Simulation summary

[DFT (r2SCAN)] P_Cu substitution at the metastable configuration of the coincidence-site-lattice interface between Al-terminated θ-CuAl2(001) and N-terminated WC-type TaN(0001), most compressed Cu site substituted (one solute per 1.08 nm²), 3:15 commensurate cells, misorientation 15°, TaN strains 0.1% and -3.7% (remark: not checked against measurements; an idealized interface, with no sites tried inside the TaN; the clean interface may be only metastable; a lower structure may exist): bulk-to-segregation-site energy difference for the solute, substitutional in bulk CuAl2 as reference (negative = exothermic segregation) = -0.50 eV